{"formula": "CaCuAlSi2", "sg": "I-4m2", "xc": "r²SCAN", "size of the Cu NMR quadrupolar coupling C_Q [MHz]": 9.02, "highest NQR transition frequency for Cu [MHz]": 4.51, "aluminum electric field gradient (V_zz) [×10²¹ V/m²]": -1.28, "Al quadrupolar asymmetry parameter η_Q": 0.00, "size of the Al NMR quadrupolar coupling C_Q [MHz]": 4.53, "highest NQR transition frequency for Al [MHz]": 1.36}
{"formula": "Tl2HoInI6", "sg": "R3", "xc": "r²SCAN+rVV10 shifted to the HSE06 gap", "refractive index at 589 nm (E ⊥ c)": 2.39, "RI at 589 nm (along c)": 2.30}
{"formula": "C11H11N3O3", "sg": "P21", "xc": "r²SCAN+rVV10", "density ρ [g/cm³]": 1.54}
{"formula": "dichlorodifluoromethane", "sg": "Fdd2", "xc": "r²SCAN+rVV10", "C–F nearest-neighbor distance [Å]": 1.34, "C–Cl nearest-neighbor distance [Å]": 1.76}
{"formula": "lutetium cobaltite perovskite", "xc": "r²SCAN+U", "energy separation between the two highest valence bands [eV]": 0.00}
{"formula": "Hg2GeTe4", "sg": "I-4", "xc": "r²SCAN+rVV10", "rigidity modulus [GPa]": 16.2, "E [GPa]": 41.8, "Poisson's ratio": 0.29, "density ρ [g/cm³]": 7.17, "bulk modulus B [GPa]": 32.7, "universal anisotropy index A^U": 1.0}
{"formula": "Y2O2S", "sg": "P63/mmc", "xc": "r²SCAN shifted to the HSE06 gap", "refractive index at 589 nm (E ⊥ c)": 2.20, "RI at 589 nm (along c)": 2.21, "experimental value": "Y2O2S (P-3m1): refractive index 2.16, refractive index 2.15"}
{"formula": "Rb3LaO3", "sg": "Imma", "xc": "r²SCAN", "theoretical bandgap energy [eV]": 1.6}
{"formula": "Zr4TiAl3", "sg": "Pmma", "xc": "r²SCAN", "⟨V_Bader⟩(Zr) [Å³]": 18.8, "⟨V_Bader⟩(Ti) [Å³]": 15.8, "⟨V_Bader⟩(Al) [Å³]": 22.1}
{"formula": "Ni6BP2", "sg": "P-62m", "xc": "r²SCAN", "heat of formation [eV/atom]": -0.5}
{"formula": "KHTeOF4", "sg": "P2_1", "xc": "r²SCAN", "elastic stiffness C11 [GPa]": 44.2, "elastic stiffness C12 [GPa]": 14.2, "elastic stiffness C13 [GPa]": 15.6, "elastic stiffness C22 [GPa]": 30.9, "elastic stiffness C23 [GPa]": 11.3, "elastic stiffness C33 [GPa]": 34.0}
{"formula": "HfIr2", "sg": "C2/m", "xc": "r²SCAN", "R(450 nm) [%]": 54, "R(550 nm) [%]": 52, "R(633 nm) [%]": 51, "R(650 nm) [%]": 52}